Simulation summary

Within HSE, V_Ge near the SiO2/Si0.5Ge0.5(001) interface with Si0.5Ge0.5 coherently strained to Si (6.2 angstroms inside the Si0.5Ge0.5 from interface 2, at a site with 2 Ge and 2 Si bonds) (remark: one site in one model; this method missed its lab check) is found to have an isotropic HFCC (29Si) of the atom with the largest spin population, charge state +1 of -285.5 MHz. interstitial H near the interface of nitrided SiO2 on Si0.75Ge0.25(110) strained to Si (9.5 Å from interface 1 inside Si0.75Ge0.25, charge-dependent bonding: 2 Si at +1, 1 Si at -1) was studied in HSE (remark: one site in one model; this method missed its lab check), where its isotropic HFCC (29Si) of the atom with the largest spin population, charge state 0 equals -137.8 MHz. a Si dangling bond (backed by two O and one Si) with added S near the interface of SiO2 on Si(110) (1.4 angstroms inside the SiO2 (amorphous) from interface 1) was studied in HSE (remark: one site in one model; the passivant also bonds to other atoms; this method missed its lab check), where its isotropic HFCC (29Si) of the atom with the largest spin population, charge state 0 equals -173.3 MHz. a V_O–F pair near the monoclinic HfO2(001)/amorphous SiO2 heterointerface (6.2 angstroms inside the SiO2 (amorphous) from interface 1) was studied in HSE (remark: one site in one model; this method missed its lab check), where its isotropic HFCC (29Si) of the atom with the largest spin population, charge state 0 equals -1148.6 MHz. a regular Si-Si bond with added 2 H near the interface of Si4O5N2 on Si(001) (0.1 Å into the amorphous Si4O5N2 from interface 2) was studied in HSE (remark: one site in one model; the passivant doesn't stay bonded at the defect; the defect moves or rebonds away from this site; this method missed its lab check), where its isotropic HFCC (29Si) of the atom with the largest spin population, charge state +1 equals -126.8 MHz. Within HSE, interstitial H near the nitrided SiO2/4H-SiC(11-20) interface (depth 3.7 Å on the 4H-SiC side of interface 1, 1-C/1-Si bonded at q = +1, 3-fold Si bonded at q = -1) (remark: one site in one model; this method missed its lab check) is found to have an isotropic HFCC (29Si) of the atom with the largest spin population, charge state 0 of -162.0 MHz.